According to CCSD(T)//ωB97X-D3(BJ), the gas-phase dissociative ionization e⁻ + GeHEt2 → GeEt2 + H⁺ + 2 e⁻ (remark: not checked against measurements) has a thermochemical threshold energy at 0 K of 15.93 eV.
At the scalar-relativistic LDA level, the isolated neutral Sc–Nb diatomic system (lowest-energy state found, separate α and β spatial orbitals) (remark: unlike r2SCAN's) shows a net number of unpaired spins (0.45 Å apart) of 0.00, a net number of unpaired spins (1.2 Å apart) of 2, a net number of unpaired spins (1.3 Å apart) of 2, a net number of unpaired spins (1.4 Å apart) of 2, a net number of unpaired spins (1.5 Å apart) of 2 and a net number of unpaired spins (1.6 Å apart) of 2.
At the r2SCAN level, a Zn atom (bonded to 4 O at 1.92 to 2.05 Å) (the higher in coupling of 2 such) in amorphous In-Zn-O with In:Zn = 1:3 (defect-free, melt-quenched sample 2) (remark: such values missed their lab check; a learned potential made the glass) shows a quadrupole coupling C_Q of ⁶⁷Zn of 20.7 MHz and a field-gradient asymmetry η of 0.74.
According to r2SCAN+rVV10, the etch step (*Si)(*SiH)2SiH + NH3(g) → (*SiH)2SiH(NH2) + *SiH (NH3 breaking the Si-Si back bond) on Si(110), with one H on each top Si atom (1.25 nm² cell) has a zero-point correction to the activation barrier (from the adsorbed state) of -0.06 eV, a zero-point correction to the transition-state energy (relative to the separated reactants) of -0.05 eV, a zero-point correction to the adsorption energy before reaction of 0.02 eV and a zero-point correction to the reaction energy (from the separated reactants to the product) of -0.04 eV.
According to r2SCAN, Pca2₁ Hf0.5Zr0.5O2 with 6.25% Ta on cation sites and 3.12% N on anion sites (cell and ions relaxed to zero stress, single Hf15Zr15Ta2O62N2 SQS cell, single-domain state, 1 along the long axis, 3 along P measured from the fluorite phase) (remark: not checked against measurements) has a piezoelectric constant e33 of -1.31 C/m², a piezoelectric constant e31 of -2.10 C/m², a piezoelectric constant e32 of -1.71 C/m², a piezoelectric constant e15 of -0.38 C/m² and a piezoelectric constant e24 of 0.70 C/m².
According to PBEsol ΔSCF on r2SCAN+rVV10 geometries, a C atom (in C4H10AlO; bonded to H, O and 2 C) of the adsorbed product of the step N-H* + AlMe2(OiPr) → N-AlMe(OiPr)* + CH4 on AlN(10-10) surface with every topmost Al capped by one NH2 and every topmost N by one H (surface coverage 1.08 nm⁻²) (remark: its lab check passed, but had no case like this; the product may have lower forms) has a core-level C 1s binding energy (from the vacuum level of the adsorbate-free surface, calibrated to one measured line) of 290.84 eV.
At the ωB97M-V//ωB97X-D3(BJ) level, the gas-phase ion-pair formation e⁻ + RuCpMe → RuCp⁺ + CH3⁻ + e⁻ (remark: not checked against measurements) shows a thermochemical threshold energy at 0 K of 8.56 eV.
At the transition-state theory on optB88-vdW//r2SCAN+rVV10 (no better than guessing on published processes) level, the initial uptake of HfCl4 with no inhibitor on bare Cu(111) versus α-cristobalite SiO2(101) with 4.9 single silanols per nm² (precursor pressure at the surface 10 Pa) (remark: r2SCAN+rVV10 missed its lab check on sticking probabilities; first steps on ideal surfaces, not a film's selectivity; the limits are for a further step that takes 1 s or no time; this approach missed its lab check on selectivity; uptake on hydroxylated cristobalite may be too high) shows a lower limit of log10 of the uptake rate on Cu(111) over that on hydroxylated cristobalite (150 °C) of -8.1, a lower limit of log10 of the uptake rate on Cu(111) over that on hydroxylated cristobalite (250 °C) of -9.6, a lower limit of log10 of the uptake rate on Cu(111) over that on hydroxylated cristobalite (350 °C) of -10.6, a upper limit of log10 of the uptake rate on Cu(111) over that on hydroxylated cristobalite (150 °C) of 0.0, a upper limit of log10 of the uptake rate on Cu(111) over that on hydroxylated cristobalite (250 °C) of 0.0 and a upper limit of log10 of the uptake rate on Cu(111) over that on hydroxylated cristobalite (350 °C) of 0.0.
According to r2SCAN on r2SCAN+rVV10 geometries, a surface Zr atom (bonded to 5 O, and to F of the adsorbate; 1.0 Å below the adsorbate-free surface's top heavy atom) beside reacted NF3 (split into NO (with O from the slab, with no bond to the surface) and 3 × F (on Zr)) on clean monoclinic ZrO2(-111) surface (surface coverage 0.75 nm⁻²) (remark: other products may be lower) has a Bader charge of Zr (ground state) of 2.66 e and a Bader charge of Zr (with the core hole, counting its charge) of 2.71 e.
At the r2SCAN with HSE06 band edges level, Y on Al's site in GaAl7N8 [Cm] (an ordered alloy, on the 2a site with 4 N neighbours at a mean 1.90 Å, in the growth that favours it most, with chemical potentials relative to the elements of -2.62 eV for Y and -1.96 eV for Al) (remark: not converged with the cell's size; not checked against measurements) shows a formation energy with Fermi level at valence band top (charge 0) of 2.11 eV and a formation energy with Fermi level at valence band top (charge -1) of 7.94 eV.
At the transition-state theory on rev-vdW-DF2//r2SCAN+rVV10 level, the ligand transfer F* + SiCl4 → Cl* + SiFCl3, which hands Cl to a top Zn atom (originally bonded to 5 F) on ZnF2 (110) (1.65 nm² supercell) (remark: r2SCAN+rVV10 missed its lab check on barriers) shows a log10 of the rate of crossing the barrier in s⁻¹ (from the gas at 1 Torr, per free site, 150 °C) of 0.2, a log10 of the rate of crossing the barrier in s⁻¹ (from the gas at 1 Torr, per free site, 250 °C) of 0.3, a log10 of the rate of crossing the barrier in s⁻¹ (from the gas at 1 Torr, per free site, 350 °C) of 0.4, a log10 of the rate constant of crossing the barrier in s⁻¹ (from the adsorbed state, 150 °C) of 4.9, a log10 of the rate constant of crossing the barrier in s⁻¹ (from the adsorbed state, 250 °C) of 6.3 and a log10 of the rate constant of crossing the barrier in s⁻¹ (from the adsorbed state, 350 °C) of 7.2.
According to r2SCAN+rVV10//rev-vdW-DF2, AlH(CH3)2I(ads) → AlH(CH3)I(ads) + CH3(ads) on mixed-terminated (Al/Sc) Al3Sc(111) (remark: the same calculation in rev-vdW-DF2 missed its lab check; only an estimate, as no saddle converged; further bonds break past the saddle) has an activation barrier from the adsorbed reactant of 0.94 eV.